r2SCAN meta-GGA predicts that C4 Mo1 Ti4 (I4/m, #87) has a crystal density of 5.54 g/cm^3, a decomposition energy ΔE_d (compound minus competing phases) of 66 meV per atom, a cohesive energy of 6.90 eV per atom and a DOS at the Fermi level of 0.41 per eV per atom. GGA-PBEsol gives Ag2 Al1 Sr2 (Fdd2, #43) a ΔE_f of -0.28 eV per atom. r2SCAN meta-GGA predicts that an Ag1 Cu1 Ge1 Hg1 Te4(114) slab (I4̄, #82) has a surface energy σ of 0.34 J/m^2. When Ti2N (P42/mnm) is measured, the density is 4.91 g/cm³ (X-ray density). r2SCAN meta-GGA predicts that Ti2N (P-31m) has a crystal density of 4.99 g/cm^3, a decomposition energy ΔE_d (compound minus competing phases) of 66 meV per atom, a cohesive energy of 6.11 eV per atom and a DOS at the Fermi level of 0.70 per eV per atom. r2SCAN, against HSE06's band edges predicts that interstitial Li in Sn3GeO5 (P21) has a donor transition level below the conduction band minimum of 0.64 eV, an acceptor energy level E_A measured from the top of the valence band of 1.69 eV and a distance of the deepest charge transition level from the closer band edge of 0.64 eV. r2SCAN meta-GGA gives the (011) surface of Cu2SnTe3 (Imm2) a surface energy σ of 0.36 J/m^2. r2SCAN+rVV10 gives a pyrite-type rhodium ditelluride(210) slab a surface energy σ of 0.79 J/m^2. r2SCAN+D4 predicts that AuSeO3 (P-1) has a ΔE_f of -0.50 eV per atom. r2SCAN meta-GGA gives Ni4 Zn3 Zr2 (C2/m, #12) a crystal density of 8.21 g/cm^3, a decomposition energy ΔE_d (compound minus competing phases) of 22 meV per atom, a cohesive energy of 4.21 eV per atom and a DOS at the Fermi level of 0.60 per eV per atom. GGA-PBEsol gives a dilute Al solute in C3 Mo2 Ta2 (C2/m, #12) a solution energy of Al of 0.72 eV, an aluminum solution energy E_sol at saturation of 1.21 eV and a change in crystal volume on incorporating a single aluminum impurity of -3.2 Å3. DFT-LDA gives an Al1 Ir2 Y2(013) slab (Immm, #71) an E_vac − E_F of 3.78 eV. HSE06 hybrid DFT gives Sc2GeO5 (C2/c) an atomic volume of 12.5 Å^3/atom. GW (G0W0@r2SCAN) gives Al1 As1 Ga2 Se3 (P1, #1) (start: r²SCAN) a calculated bandgap of 2.35 eV. HSE06 hybrid DFT predicts that alpha-zinc pyrovanadate has a calculated bandgap of 3.95 eV. r2SCAN with independent particles and HSE06's gap, at long wavelengths predicts that Cd1 Sb2 Se4 (C2/m, #12) (gap: HSE06, wavelength: 589, thickness: 500) has a static refractive index in the independent-particle approximation of 3.36 and a static birefringence Δn (IPA) of 0.456. r2SCAN meta-GGA gives a Ge2 Rh2 Tb1(104) slab (I4/mmm, #139) a surface energy σ of 1.38 J/m^2. r2SCAN meta-GGA predicts that the v_O⁰ defect in Ba4 Ni1 O12 Re2 (R3m, #160) (μ_O at the O-rich limit) has an energy of formation of 3.72 eV. r2SCAN meta-GGA gives an alpha-tantalum hemicarbide(011̄1) slab (P3̄m1, #164) a ΔE_ads of undissociated H₂O at the r²SCAN level of -0.85 eV. DFT-LDA predicts that C4 Ta2 V3 (C2/m, #12) has a ΔE_f of -0.60 eV per atom. HSE06 hybrid DFT gives Be8 Cr1 P16 Si3 Sn4 (I4̄, #82) a calculated bandgap of 0.85 eV. r2SCAN meta-GGA predicts that α-Rh₂As has a ΔE_f of -0.53 eV per atom. r2SCAN meta-GGA gives a (201)-oriented surface of PbO₂ (lead dioxide) (Pnma, #62) a surface energy σ of 0.62 J/m^2. r2SCAN meta-GGA gives O4 Te1 Zn1 (P2/c, #13) an atomic volume of 11.1 Å^3/atom. As measured, ScBO3 (R-3c) has a density of 3.47 g/cm³ (calcite, X-ray). r2SCAN+U predicts that calcite-type scandium borate has a crystal density of 3.44 g/cm^3 and a decomposition energy ΔE_d (compound minus competing phases) of -18 meV per atom. r2SCAN meta-GGA gives Ac1 As5 (P2₁/m, #11) a ΔE_f of -0.61 eV per atom. r2SCAN meta-GGA gives a C1 Ho5 Si3(0001) slab (P6₃/mcm, #193) an E_vac − E_F of 2.54 eV. a fit to the RPA's screening (on r2SCAN's bands) predicts that Cl3 Rb1 Zn1 (P2₁, #4) has a range-separation parameter of the model dielectric function of 1.22 Å⁻¹. RPBE predicts that the (301) surface of Fe5Pt4 (I4/mmm) (slab: large) has a ΔE_H (RPBE) of -0.39 eV, a ΔE_S (RPBE) of -1.58 eV and a difference in energy of adsorption (H minus S) at the GGA-RPBE level of 1.20 eV. r2SCAN meta-GGA gives C4 O3 Ti8 (C2/m, #12) a ΔE_f of -1.72 eV per atom. r2SCAN meta-GGA predicts that a dilute Na solute in C2 N1 Ta4 (R3̄m, #166) has a solution energy of Na of 0.07 eV, a sodium solution energy E_sol at saturation of 0.07 eV and a change in crystal volume on incorporating a single sodium impurity of -0.3 Å3. r2SCAN meta-GGA gives the (010) surface of Ba2ReN3 (Cmce) a surface energy σ of 0.42 J/m^2. r2SCAN meta-GGA gives Ag2TeO3 (P21/c) an electron polaron level depth (E_CBM − ε_pol) of 1.14 eV, an electron self-trapping energy of 0.23 eV and an electron self-trapping energy at a metal or metalloid site of 0.23 eV.